DFT results

RhCl(PF3)2 adsorbed on Rh(111) was studied in optB88-vdW//rev-vdW-DF2 (remark: the same calculation in rev-vdW-DF2 missed its lab check), where its adsorption energy (negative if bound) equals -3.39 eV and its formation energy (against Rh(s), HCl(g), HF(g), PH3(g) and H2(g)) equals -6.41 eV.

Within RPBE//rev-vdW-DF2, adsorbed CH3CCC(CH3)O on Co/Si-terminated CoSi2(110) (remark: the same calculation in rev-vdW-DF2 missed its lab check) is found to have an adsorption energy (negative if bound) of -1.78 eV and a formation energy (against CH4(g), H2O(g) and H2(g)) of 6.10 eV.

Within r²SCAN+rVV10, NMe3 adsorbed on β-Si3N4(0001) with 6.0 F and 6.0 NH per nm² (non-dissociative adsorption, θ = 0.67 nm⁻²) (remark: not checked against measurements) is found to have an adsorption energy (negative if bound) of -0.54 eV.

Within ωB97M-V//r²SCAN+rVV10, Pt(MeCp)Me3 adsorbed on fluorinated monoclinic HfO2(-111), with 18.3 F per nm² (non-dissociative adsorption, θ = 0.76 nm⁻²) (remark: not checked against measurements; the surface is metastable, as it has a lower form; a bond of the surface opens) is found to have an adsorption energy (negative if bound) of -0.79 eV.

Within rev-vdW-DF2, hexafluorobutadiene adsorbed on TiN(111), with a full layer of O in the places of the next N (non-dissociative adsorption, θ = 1.08 nm⁻²) (remark: not checked against measurements; an idealized termination) is found to have an adsorption energy (negative if bound) of -0.39 eV.

Within rev-vdW-DF2//r²SCAN+rVV10, aniline adsorbed on Si0.5Ge0.5(100), with OH on each dimer's Si and H on its Ge, on alternate sides of the row (coverage 0.82 per nm², intact) (remark: not checked against measurements; one random arrangement of the alloy) is found to have an adsorption energy (negative if bound) of -0.72 eV.

CH3CH(CH3)CH2CH(CH3)CH3 on Ru(0001) was studied in rev-vdW-DF2 (remark: this method missed its lab check), where its adsorption energy (negative if bound) equals -0.76 eV and its formation energy (against CH4(g) and H2(g)) equals 2.98 eV.

Within r²SCAN+rVV10, AlEt3 adsorbed on a free monolayer of WSe2 (non-dissociative adsorption, θ = 0.66 nm⁻²) (remark: not checked against measurements; counts from the monomer, though the vapour can be largely dimers) is found to have an adsorption energy (negative if bound) of -0.75 eV.

Within ωB97M-V//r²SCAN+rVV10, F2 adsorbed on Si(100)-(2×1), with one F on each dimer atom (coverage 0.85 per nm², intact) (remark: not checked against measurements; at best metastable, as a reacted form is lower in r2SCAN+rVV10) is found to have an adsorption energy (negative if bound) of -0.13 eV.

atomic H adsorbed on bare RuAl(110) (coverage 1.00 per nm²) was studied in vdW-DF2 (remark: the same calculation in r2SCAN+rVV10 missed its lab check), where its adsorption energy (negative if bound) equals -2.79 eV and its adsorption energy (against half a free H2 molecule) equals -0.35 eV.

SF6/fluorinated α-Al2O3(0001) (15.3 bridging F nm⁻²) (non-dissociative adsorption, θ = 0.73 nm⁻²) was studied in r²SCAN+rVV10 (remark: not checked against measurements), where its adsorption energy (negative if bound) equals -0.24 eV.

Within RPA@PBEsol//r²SCAN+rVV10, AlMe2Cl adsorbed on bare Pd(111) (coverage 0.95 per nm², intact) (remark: not checked against measurements; partly dissociated, with a bond stretched by over 18%; counts from the monomer, though the vapour can be largely dimers) is found to have an adsorption energy (negative if bound) of -1.68 eV.

Within HSE06-D3//r²SCAN+rVV10, TiCl4 on NH2/H-terminated AlN(10-10), one NH2 per top Al and one H per top N (non-dissociative adsorption, θ = 1.08 nm⁻²) (remark: not checked against measurements) is found to have an adsorption energy (negative if bound) of -1.95 eV.

Within rev-vdW-DF2, SiF3N(CH3)2 adspecies on the Si-terminated (011) surface of IrSi (cell axes b < a < c) (remark: this method missed its lab check) is found to have an adsorption energy (negative if bound) of -0.98 eV and a formation energy (against CH4(g), NH3(g), SiH4(g), HF(g) and H2(g)) of -3.55 eV.

Within r²SCAN+rVV10//rev-vdW-DF2, H2O adsorbed on the Si-terminated NiSi2(111) surface (remark: the same calculation in rev-vdW-DF2 missed its lab check) is found to have an adsorption energy (negative if bound) of -0.35 eV.

Within RPBE-D3//r²SCAN+rVV10, SiH(NMe2)3 adsorbed on hydroxylated bixbyite Y2O3(111), with 3.1 bridging OH per nm² (non-dissociative adsorption, θ = 0.52 nm⁻²) (remark: not checked against measurements) is found to have an adsorption energy (negative if bound) of -0.91 eV.

Within rev-vdW-DF2//r²SCAN+rVV10, Cl2 adsorbed on a free monolayer of h-BN (coverage 0.74 per nm², intact) (remark: not checked against measurements) is found to have an adsorption energy (negative if bound) of -0.25 eV.

HfCp2Me2 adsorbed on hydroxylated monoclinic ZrO2(-111), with 4.5 bridging OH per nm² (non-dissociative adsorption, θ = 0.75 nm⁻²) was studied in HSE06-D3//r²SCAN+rVV10 (remark: not checked against measurements; a bond of the surface opens), where its adsorption energy (negative if bound) equals -1.37 eV.

the BH2N(C(CH3)(NCH(CH3)2))(CH(CH3)2) adsorbate on the (0001) face of cobalt was studied in RPBE//rev-vdW-DF2 (remark: the same calculation in rev-vdW-DF2 missed its lab check), where its adsorption energy (negative if bound) equals 0.12 eV and its formation energy (against BH3(g), NH3(g), CH4(g) and H2(g)) equals 7.11 eV.

NH3 on wurtzite-type ZnO(10-10) bearing 3.0 singly coordinated OH, 3.0 bridging OH and 3.0 molecular H2O per nm² (non-dissociative adsorption, θ = 0.75 nm⁻²) was studied in rev-vdW-DF2//r²SCAN+rVV10 (remark: not checked against measurements), where its adsorption energy (negative if bound) equals -0.52 eV.

Within rev-vdW-DF2, Al(N(CH3)2)2(EtCp) adsorbed on Al/Ir-terminated IrAl(110) (remark: this method missed its lab check) is found to have an adsorption energy (negative if bound) of -3.60 eV and a formation energy (against Al(s), CH4(g), NH3(g) and H2(g)) of 6.72 eV.

MoO2(acac)2 adsorbed on Mo(111) (acac: acetylacetonate) was studied in rev-vdW-DF2 (remark: this method missed its lab check; some starts fell apart, so it may be short-lived), where its adsorption energy (negative if bound) equals -6.88 eV and its formation energy (against Mo(s), CH4(g), H2O(g) and H2(g)) equals 3.39 eV.

aniline adsorbed on α-quartz SiO2(0001) with 9.7 geminal silanols per nm² (non-dissociative adsorption, θ = 0.70 nm⁻²) was studied in RPA@PBEsol//r²SCAN+rVV10 (remark: the same calculation in CCSD(T)-corrected RPA+rSE missed its lab check), where its adsorption energy (negative if bound) equals -0.51 eV.

AsH3 adsorbate on a substrate-free MoS2 monolayer (non-dissociative adsorption, θ = 0.72 nm⁻²) was studied in RPBE-D3//r²SCAN+rVV10 (remark: not checked against measurements), where its adsorption energy (negative if bound) equals -0.23 eV.

ClF3 adsorbed on chlorinated rutile TiO2(110), with 2.6 terminal Cl and 2.6 bridging Cl per nm² (coverage 0.87 per nm², intact) was studied in RPBE-D3//r²SCAN+rVV10 (remark: not checked against measurements; depends on the slab's thickness; at best metastable, as a reacted form is lower in r2SCAN+rVV10), where its adsorption energy (negative if bound) equals -0.72 eV.

Within HSE06-D3//r²SCAN+rVV10, MoO2Cl2 adsorbed on fluorinated bixbyite In2O3(111) with 3.4 bridging F per nm² (non-dissociative adsorption, θ = 0.56 nm⁻²) (remark: not checked against measurements; a bond of the surface opens) is found to have an adsorption energy (negative if bound) of -1.89 eV.

PH3 on a GaN(0001) slab with NH2 on three out of four top Ga atoms and NH3 on the others (non-dissociative adsorption, θ = 0.95 nm⁻²) was studied in HSE06-D3//r²SCAN+rVV10 (remark: not checked against measurements; the slab has an unscreened polarization field), where its adsorption energy (negative if bound) equals -0.26 eV.

Within RPBE//rev-vdW-DF2, SiF3CH3 adsorbed on the Si-terminated NbSi2(10-12) surface (remark: the same calculation in rev-vdW-DF2 missed its lab check) is found to have an adsorption energy (negative if bound) of 0.09 eV and a formation energy (against CH4(g), SiH4(g), HF(g) and H2(g)) of -3.29 eV.

O3 on bare La2O3(0001) in its hexagonal polymorph (non-dissociative adsorption, θ = 0.83 nm⁻²) was studied in r²SCAN+rVV10, where its adsorption energy (negative if bound) equals -1.28 eV.

Within optB88-vdW//rev-vdW-DF2, CO adsorbate on Al-terminated γ-TiAl (110) (remark: the same calculation in rev-vdW-DF2 missed its lab check) is found to have an adsorption energy (negative if bound) of -1.58 eV and a formation energy (against CH4(g), H2O(g) and H2(g)) of 1.05 eV.

SF6 on amorphous InGaZnO4 with 6.9 OH/nm² (non-dissociative adsorption, θ = 0.86 nm⁻²) was studied in ωB97M-V//r²SCAN+rVV10 (remark: not checked against measurements; one small patch, and a learned potential made the glass; the surface is metastable, as it has a lower form), where its adsorption energy (negative if bound) equals -0.39 eV.

adsorbed CH3CCH on Al/Co-terminated CoAl(110) was studied in r²SCAN+rVV10//rev-vdW-DF2 (remark: the same calculation in rev-vdW-DF2 missed its lab check; the slab's lower magnetic state isn't used), where its adsorption energy (negative if bound) equals -3.32 eV and its formation energy (against CH4(g) and H2(g)) equals 1.99 eV.